Calculated properties

* 4H-silicon carbide, F–vacancy defect pair (FC–VSi), on the hexagonal site of C and the quasi-cubic site of Si, net spin 0 μB at charge -1 and 1 μB at charge -2, in a metastable form at charge -2: DD-r²SCAN (remark: a lower electronic state was found; such barriers missed their lab check, and real ones can be far lower) non-radiative electron-capture barrier by Marcus theory, starting from charge state -1 0.00 eV